- C16H14N2S3 (P-1, triclinic): r²SCAN+rVV10 energy offset between the first and second valence bands 0.04 eV